formula & case & theory & remark & result \\
\hline
hydrogen-terminated silicon (110) surface (one H per topmost atom) after replacing 0.8 hydrogen atoms per square nanometer with fluorine & recoil ejection of F from the surface, PKA: outermost F with 1 F–Si bond to the surface, direction: outward normal, cell: 1.25 nm², temperature: 0 K & r2SCAN+rVV10 on r2SCAN geometries & the same calculation in r2SCAN missed its lab check on differences between elements' cohesive energies & single-point removal energy of neutral F with no geometry optimization 5.85 eV \\
monoclinic-phase HfO2 (-111), bare prior to replacing O with 2 F (0.8 per square nanometre) & recoil ejection of HfF2 from the surface, HfF2 incl. shared ligands, outward surface-normal kick, 5 Hf-O, 3 F-Hf surface bonds, Hf 1.23 Å below the top atom, 1.31 nm² cell, 0 K & RPBE on r2SCAN geometries & not checked against measurements & frozen-fragment dissociation energy for loss of neutral HfF2 18.30 eV \\